Calculated properties

When platinum dialuminide (Fm-3m, no. 225) (fluorite-type structure, in shear on (001) along [110], other stresses relaxed) is calculated with r²SCAN (remark: past the first instability in r2SCAN), the strain normal to the plane (at 31.5% shear strain) is -10.0 %, the strain normal to the plane (at 35% shear strain) is -11.1 %, the strain normal to the plane (at 38.5% shear strain) is -12.0 %, the strain normal to the plane (at 42% shear strain) is -12.2 % and the strain normal to the plane (at 42.9% shear strain) is -12.5 %.